Simulation summary

When a (10-10)-oriented surface of molybdenum dinitride (MoN2) (P-6m2, hexagonal) (Mo termination above 2 N, from the bulk band edges) is calculated with DFT-HSE06, the E_vac − E_VBM is 4.74 eV.
We ran r2SCAN+U on the (001) surface of Y2MgVO6 (P21/c) (ending in 0.5 O (out of 2 O) over Y2O2, 2 O, MgV, 2 O, Y2O2, 2 O and MgV, from the bulk band edges) and found that its E_vac − E_VBM is 4.86 eV.
When the (10-1) surface of Gd(NO3)(OH)2 (P21) (ending in half a plane of O over N (out of NO), O (out of GdO), O, Gd (out of GdO), O (out of NO), H, H, half a plane of O and 2 O, from the bulk band edges) is calculated with r2SCAN+rVV10, the E_vac − E_VBM is 8.48 eV.
We ran DFT-HSE06 on a (112)-oriented surface of AgCaPO4 (Cmcm, orthorhombic) (O termination above O, from the bulk band edges) and found that its E_vac − E_VBM is 6.59 eV.